Ca2NiC4 in Ibam; r2SCAN; zz component of the Ca electric-field-gradient tensor in its principal axis system: -1.62 ×10²¹ V/m²; electric field gradient asymmetry η at the calcium nucleus: 0.82; magnitude of e²qQ/h at the Ca site: 1.60 MHz; highest zero-field quadrupole resonance frequency of the Ca nuclei: 0.318 MHz; zz component of the Ni electric-field-gradient tensor in its principal axis system: 0.72 ×10²¹ V/m²; electric field gradient asymmetry η at the nickel nucleus: 0.98